Computed values

r²SCAN predicts that Cu₃TiS₄ [P-43m] has an atomic volume of 20.2 Å³/atom.
r²SCAN gives Ba₂Pt₄Sn₃Bi [P-4m2] a Bi quadrupolar coupling constant C_Q (absolute value) of 373 MHz and a highest nuclear quadrupole resonance frequency of bismuth of 62.2 MHz.
r²SCAN predicts that SrV2O6 [C2/c] has a single-crystal elastic constant C46 of -2.9 GPa.
r²SCAN gives Zr₂Ni₂Rh [P4/mbm] a distance between nearest nickel atoms of 2.38 angstrom, a NN Zr–Ni separation of 2.53 angstrom and a NN Ni–Rh separation of 2.74 angstrom.
r²SCAN predicts that ScMgCuGa [F-43m] has a bare plasma frequency ω_pl of 5.52 eV, an rms Fermi velocity ⟨v_F²⟩^(1/2) of 7.96 ×10⁵ m/s and a figure of merit ρ_0λ of 12.9 ×10⁻¹⁶ Ω m².
r²SCAN predicts that La₂In₃Al [Fmmm] has a K_0 of 56 GPa.
r2SCAN+rVV10 predicts that NaClO₂·3H₂O [P-1] has a ΔE_hull of 96 meV per atom, an atomization energy per atom of 3.35 eV per atom and a D_calc of 1.85 g/cm3.
r2SCAN+rVV10 predicts that C8H12Br2O [P-1] has an n-type DOS effective mass of 5.0 m₀, an effective DOS N_c (T = 300 K) of 2.8e+20 cm⁻³, an energy offset of the second conduction band from the first of 0.07 eV, a m_h* of 6.5 m₀, a valence-band density-of-states effective mass of 9.6 m₀ and an effective density of states at the valence band edge at 300 K of 7.5e+20 cm⁻³.
r²SCAN gives Ta₄FeAl [P4/mcc] a DOS at E_F of 0.67 per eV per atom.
r²SCAN gives Mg3Au2Zn [P4/mmm] an energy width ΔE of the hyperbolic window of 0.00 eV and an average interband contribution to Im(ε) in the 800–2500 nm range of 55.
r2SCAN+SOC gives Cs2Rb3TlF6 [C2/m] a valence-band spin splitting of 0.00 meV, a valence-band spin-splitting constant of 0.00 eV Å, a CB spin splitting of 0.00 meV and a conduction-band spin-splitting coefficient α of 0.00 eV Å.
r²SCAN gives Na₄Er₃InO₈ [R-3m] (remark: 4f levels left out) a calculated energy gap of 3.65 eV.
r2SCAN+rVV10 shifted to the HSE06 gap predicts that Rb₃KNp₂Te₆ [C2/m] has an index of refraction at 589 nm for light polarized 7° from the c-axis of 2.43, a refractive index at 589 nm for light polarized almost perpendicular to the bc plane of 2.76 and an index of refraction at 7° to the b-axis for a wavelength of 589 nm of 2.95.
r²SCAN predicts that Sr₃Ir₃Ga₈ [Immm] has an absorption cross section per unit volume of a small sphere in water from 400 to 700 nm of 17 μm²/μm³ and an absorption cross section per unit volume of a small sphere in water from 700 to 1350 nm of 6.2 μm²/μm³.
r²SCAN predicts that TiCuGeAs [P4/nmm] has a 450 nm reflectance of 51 %, a 550 nm reflectance of 50 %, a 633 nm reflectance of 49 % and a 650 nm reflectance of 50 %.
r2SCAN+rVV10 predicts that CsKCuAs [P2₁/m] has an electron effective mass along the b axis of 0.21 m₀, an electron effective mass along a of 0.46 m₀ and a conduction-band effective mass normal to the (001) plane of 1.4 m₀.
r2SCAN+rVV10 predicts that C₁₀H₁₀Br₂CdN₂ [Pnnm] has a calculated energy gap of 3.15 eV.
r²SCAN predicts that Y₂TaRuSi₂ [P-4m2] has an electric field gradient V_zz at Ru of 5.88 ×10²¹ V/m², an EFG asymmetry (Ru) of 0.00, a Ru quadrupolar coupling constant C_Q (absolute value) of 65.4 MHz, a highest nuclear quadrupole resonance frequency of ruthenium of 19.6 MHz, an electric field gradient V_zz at Si of 2.01 ×10²¹ V/m² and an EFG asymmetry (Si) of 0.79.
r²SCAN gives LaPt₄Zn [P-6m2] an atomic volume of 18.5 Å³/atom.
r²SCAN predicts that CsNaPuO3 [P21/m] has a hole eff. mass (b direction) of 0.83 m₀.
r²SCAN gives PrBiCu2O2Se2 [P4mm] (remark: 4f levels left out) a calculated smallest valence-to-conduction band separation at the same k-point of 0.58 eV.
r²SCAN gives ZrRh [Pnma] a K_0 of 167 GPa.
r²SCAN predicts that Li₃Sc₃ZrS₈ [R-3m] has a r²SCAN bandgap excluding SOC of 1.64 eV.
r2SCAN+U gives Ca₃Mo₂Si₃O₁₂ [Ia-3d] an electric field gradient V_zz at Ca of -3.21 ×10²¹ V/m², an EFG asymmetry (Ca) of 0.47, a Ca quadrupolar coupling constant C_Q (absolute value) of 3.17 MHz, a highest nuclear quadrupole resonance frequency of calcium of 0.664 MHz, an electric field gradient V_zz at Mo of 2.48 ×10²¹ V/m² and an EFG asymmetry (Mo) of 0.00.